Computed values

C_O near the a-HfO2/a-InGa3Zn2O8 interface, 6.8 Å into the amorphous InGa3Zn2O8 from interface 2 | HISS (remark: one site in one model; a metastable level in HSE06; includes a wider rearrangement of the stack; the same calculation in HSE06 missed its lab check) | +3/+2 trap level above the valence band edge of amorphous InGa3Zn2O8: 2.34 eV
O-deficient site (V_O) with added S close to the a-Al2O3/a-InGa3Zn2O8 interface, 0.7 Å into the amorphous Al2O3 from interface 1 | HSE06 hybrid DFT (remark: one site in one model; a metastable level; the defect moves or rebonds away from this site; includes a wider rearrangement of the stack; an unsure charge correction; its depth differs with its charge; this method missed its lab check) | +4/+3 trap level above the valence band edge of amorphous InGa3Zn2O8: 1.24 eV